DFT results

According to r2SCAN+D4, Ga3Al2AsSb4 (Imm2) (remark: doubtful) has a CBM effective mass of 0.06 m₀.

At the r2SCAN level, Ge3Sn6C (R3m) shows a V/N of 27.5 Å^3/atom.

At the HSE06 level, Hf3PtS3Se5 (P3m1) (-1% (0001) biaxial strain) shows a computed direct gap E_g,dir of 1.632 eV.

At the rev-vdW-DF2 level, TiMnTe4 (P-3m1) shows a net spin moment of 0.46 μB per atom.